- C [Immm]: G0W0 from r2SCAN smallest direct bandgap in single-shot GW (G₀W₀) with spin–orbit effects 1.97 eV, computed G0W0+SOC direct–fundamental gap difference 0.20 eV
- BaSrZrSnO6 [#216]: G0W0 from r2SCAN (with r2SCAN's spin-orbit coupling added) smallest direct bandgap in single-shot GW (G₀W₀) with spin–orbit effects 6.52 eV, computed G0W0+SOC direct–fundamental gap difference 0.00 eV
- Sc2Ti2O7 [C2/m]: G0W0 from r2SCAN smallest direct bandgap in single-shot GW (G₀W₀) with spin–orbit effects 6.09 eV, computed G0W0+SOC direct–fundamental gap difference 0.12 eV
- barium digermanate [#15]: G0W0 from r2SCAN (with r2SCAN's spin-orbit coupling added) smallest direct bandgap in single-shot GW (G₀W₀) with spin–orbit effects 6.08 eV, computed G0W0+SOC direct–fundamental gap difference 0.00 eV
- ordered Cd0.2Zn0.8Se [#119]: G0W0 from r2SCAN (with r2SCAN's spin-orbit coupling added) smallest direct bandgap in single-shot GW (G₀W₀) with spin–orbit effects 2.27 eV, computed G0W0+SOC direct–fundamental gap difference 0.00 eV
- scheelite zirconium germanate: G0W0 from r2SCAN (with r2SCAN's spin-orbit coupling added) smallest direct bandgap in single-shot GW (G₀W₀) with spin–orbit effects 6.48 eV, computed G0W0+SOC direct–fundamental gap difference 0.15 eV
- Na3Cd2Cl7 [#36]: G0W0 from r2SCAN (with r2SCAN's spin-orbit coupling added) smallest direct bandgap in single-shot GW (G₀W₀) with spin–orbit effects 5.83 eV, computed G0W0+SOC direct–fundamental gap difference 0.00 eV
- ordered ZnTe0.25Se0.5S0.25 [#121]: G0W0 from r2SCAN (with r2SCAN's spin-orbit coupling added) smallest direct bandgap in single-shot GW (G₀W₀) with spin–orbit effects 2.52 eV, computed G0W0+SOC direct–fundamental gap difference 0.00 eV
- PbZrO4 [#13]: G0W0 from r2SCAN (with r2SCAN's spin-orbit coupling added) smallest direct bandgap in single-shot GW (G₀W₀) with spin–orbit effects 3.62 eV, computed G0W0+SOC direct–fundamental gap difference 0.17 eV
- HgGa2Se3 [Pmma]: G0W0 from r2SCAN (with r2SCAN's spin-orbit coupling added) smallest direct bandgap in single-shot GW (G₀W₀) with spin–orbit effects 1.24 eV, computed G0W0+SOC direct–fundamental gap difference 0.23 eV
- RuAsTe [P21/c]: G0W0 from r2SCAN (with r2SCAN's spin-orbit coupling added) smallest direct bandgap in single-shot GW (G₀W₀) with spin–orbit effects 1.57 eV, computed G0W0+SOC direct–fundamental gap difference 0.26 eV
- chalcopyrite magnesium silicon phosphide [#122]: G0W0 from r2SCAN smallest direct bandgap in single-shot GW (G₀W₀) with spin–orbit effects 2.31 eV, computed G0W0+SOC direct–fundamental gap difference 0.00 eV